r2SCAN ΔSCF gives a nearest-neighbor Se_{P}–Mg_{In} pair in zinc-blende indium(III) phosphide (charge 0, atom: Mg with 3 P at 2.49 Å and 1 Se at 2.63 Å, part of the defect) (remark: such values missed their lab check, which had only other elements; one k-point can split like atoms by about 0.3 eV; the frozen core may make Mg's shifts 10 to 20% too large) a Mg 2p core-level shift with respect to Mg_In in the -1 charge state of 0.60 eV, an initial-state contribution to the Mg 2p core-level shift relative to substitutional Mg on the In site in charge state -1 of 0.56 eV and a final-state relaxation contribution to the Mg 2p BE shift (reference: Mg on the In sublattice at charge -1) of 0.04 eV.

PBEsol ΔSCF on r2SCAN geometries gives Mg on Cu's site next to Na on Cu's site in Cu2O (space group Pn-3m) (charge +1, atom: Mg with 4 O at 1.96 to 2.07 Å, part of the defect) (remark: such values missed their lab check, which had only other elements; the frozen core may make Mg's shifts 10 to 20% too large) a Mg 2p core-level shift with respect to Mg_Cu in the +1 charge state of -0.11 eV.

PBEsol ΔSCF on r2SCAN geometries predicts that a nearest-neighbor Mg_{Ga}–As_{Ga} pair in zinc-blende gallium(III) arsenide (space group F4̄3m, #216) (charge -1, atom: Mg with 4 As at 2.53 to 2.55 Å, part of the defect) (remark: such values missed their lab check, which had only other elements; one k-point can split like atoms by about 0.3 eV; the frozen core may make Mg's shifts 10 to 20% too large) has a Mg 2p core-level shift with respect to Mg_Ga in the -1 charge state of 0.12 eV.